Computed values

rock-salt Ga0.75Sc0.25N doped with 8.33 at.% La (cation basis), 0 GPa, Ga32Sc12La4N48 quasirandom supercell, single configuration by DFT-LDA (remark: not checked against measurements) => cell length a 4.421 Å
reduced-density amorphous InGaZnO4 (ρ = 4.75 g cm⁻³), Ga atom (bonded to 4 O at 1.81 to 1.86 Å), defect-free, melt-quenched sample 3 by HSE06 on r²SCAN geometries (remark: such values missed their lab check; a learned potential made the glass) => quadrupole interaction constant C_Q of the ⁷¹Ga nucleus 12.0 MHz
ZnEt2 adsorbed on a free monolayer of h-BN, not dissociated, surface concentration 0.74E14 cm-2 by HSE06-D3//r²SCAN+rVV10 (remark: not checked against measurements) => binding energy to the surface (negative if bound) -0.52 eV
amorphous HfO2 with 6.7 OH per nm², reaction Hf(NEtMe)4 → HfC12H32N4(H)* (in which the surface's O-H bond parts, with what it took from the surface in brackets; Hf(NEtMe)4 = tetrakis(ethylmethylamido)hafnium) at a full inhibitor layer of butanethiol (bound by BuSH + OH* → C4H9S* + H2O; 3.3 per nm²), less one molecule per cell,, 1.19 nm² cell by optB88-vdW//r²SCAN+rVV10 (remark: not checked against measurements; one patch of a glass that a learned potential made) => reaction energy before product desorption, relative to the separated reactants -1.99 eV
Hf0.5Zr0.5O2 in the tetragonal P42/nmc structure with Ca replacing 6.25% of the cations, charge-balanced by vacancies on 3.12% of the O sites, coherent with the (001) plane of the polar phase at -2% biaxial strain, in its own most stable orientation, one SQS supercell (Hf15Zr15Ca2O62) by r²SCAN+rVV10 (remark: the tetragonal cell is distorted, and is tetragonal only on average) => mean Z* of Ca 2.54 e, mean Z* of Hf 5.20 e, mean Z* of Zr 5.34 e, mean Z* of O -2.63 e
amorphous Ga-Zn oxide (Ga:Zn = 1:1), O atom (bonded to 1 Ga and 2 Zn; 3.77 Å from the defect) at an O vacancy (charge 0; the missing O was bonded to 1 Ga and 3 Zn; nearest metals Ga at 1.6 Å, Zn at 1.8 Å, Zn at 2.5 Å, Zn at 2.7 Å and Ga at 3.6 Å) by r²SCAN (remark: such values missed their lab check; a learned potential made the glass) => ¹⁷O quadrupolar coupling constant C_Q 5.19 MHz, EFG tensor asymmetry 0.42
gas-phase dissociation AcOMe → OAc + CH3, parent molecule: methyl acetate by CCSD(T)//ωB97X-D3(BJ) (remark: not checked against measurements) => bond dissociation energy at 0 K 3.73 eV
palladium silicide [P-62m], free-standing 0.19 nm thick (0001) film, 1 atomic layer, both faces Pd/Si-terminated and cut 1.75 Å above the next Pd/Si layer by r²SCAN (remark: this method missed its lab check on elements' work functions; may not be converged in k-points) => work function 4.78 eV
unsupported 5-cation-layer (111) slab cleaved from ferroelectric o-Hf0.5Zr0.5O2 (Pca21), polar axis: c, ordering: alternate Hf and Zr planes, adsorbate loading per face: 4 HF per 45 Å² by one-shot HSE06 on r²SCAN+rVV10 orbitals and geometries (remark: not checked against measurements; some molecules are loosely bound and turn easily; sensitive to the arrangement of H; the k-mesh can miss a band edge) => ionization energy I at the face with positive polarization charge 5.93 eV, E_vac − E_VBM at the negative polar surface 9.17 eV, P+ surface electron affinity 1.30 eV, χ (P⁻ surface) 4.53 eV, theoretical E_gap (counting any surface states) 4.64 eV
the reaction CHNH* → CNH* + H* on Co(0001) by r²SCAN+rVV10//rev-vdW-DF2 (remark: not checked against measurements) => surface reaction energy ΔE, each adsorbate in its own cell 0.29 eV
polar orthorhombic (Pca21) Hf0.5Zr0.5O2, biaxially strained (-2%) (111) film, single Hf16Zr16O64 SQS, coherent polarization reversal by exchange of the polar and nonpolar spacer layers by r²SCAN+rVV10 => V/N_cation at the transition state 33.27 Å³, theoretical E_gap (at the transition state) 4.81 eV
amorphous In-Ga-Zn oxide (In:Ga:Zn = 1:2:1), O atom (bonded to 3 Ga; 3.71 Å from the defect) at interstitial H (charge -1; as a hydroxyl; nearest metals Ga at 2.4 Å, Zn at 2.5 Å, Zn at 2.5 Å, In at 2.6 Å and Ga at 2.8 Å) by r²SCAN (remark: not checked against measurements; a learned potential made the glass; metals trap two of the electrons, and in HSE06 such forms are almost never as stable as charge +1; without the cell's charged background, about 0.2 eV higher per unit of positive charge; with the core hole its sign may differ) => ΔEB(O 1s, initial state) with respect to the pristine-film O average 0.18 eV, O 1s BE shift (initial state only, same atom, defective minus pristine) 0.06 eV
clean Mo(110), reaction MoOCl4 → MoOCl3* + Cl* at a full inhibitor layer of aniline (bound by aniline → C6H6N* + ½ H2; 2.6 per nm²), 1.54 nm² surface unit cell by r²SCAN+rVV10 (remark: not checked against measurements; the inhibitors move aside, over an unknown barrier; the top may be a constrained point on the way into the layer) => ETS − E(separated reactants) -0.69 eV
clean Si(001)-2×1, reaction Si2H6(g) → Si2H5* + H* (dissociative adsorption; Si2H5 goes to the Ge atom and H to the Si atom) at the two atoms of one dimer (bare Si and bare Ge), 2.36 nm² cell by r²SCAN+rVV10 => change in activation energy on including ZPE, with the adsorbed state as the initial state -0.03 eV, ZPE correction to the apparent activation barrier, measured from the separated reactants 0.00 eV, ZPE(adsorbed state before reaction) − ZPE(separated reactants) 0.03 eV, ZPE contribution to the overall reaction energy, from the separated reactants to the product 0.04 eV
amorphous Al2O3 between TaN(001) electrodes with 4.8 more O per nm², O atom (bonded to 2 Al at 1.74 to 1.79 Å and 1 Ta at 2.09 Å; 1.9 Å into the amorphous Al2O3 from the electrode's outer plane) in a stack by r²SCAN ΔSCF (remark: atoms' shifts narrowly missed their lab check; one small model of the interface; the stack has a lower, rebuilt form; the shift's zero is unsure by a few tenths of an eV) => O 1s binding energy shift relative to the average in amorphous Al2O3 at 3 to 5.5 Å from the metal -0.42 eV
binding of C2H8N2 to [Ga(H2O)6]³⁺ in water to give [Ga(C2H8N2)(H2O)4]³⁺ and 2 H2O, ligand, in any protonation state: ethylenediamine by ωB97M-V/SMD//B3LYP-D4 with 12 explicit outer waters plus a DLPNO-CCSD(T) correction found without them (remark: the same calculation in ωB97M-V/SMD missed its lab check; the method's mean absolute error on like measurements is 2.3 log units; a structure keeps a stray imaginary mode) => binding constant expressed as log10 K at 25 °C 14.7